Computed values

Calculations on Me2S adsorbed on α-cristobalite SiO2(101) with 4.9 single silanols per nm² (molecularly adsorbed at 0.61 per nm²) with r2SCAN+rVV10 yield a shortest donor-H-to-acceptor distance in O-H···S hydrogen bonds from the surface of 2.14 Å.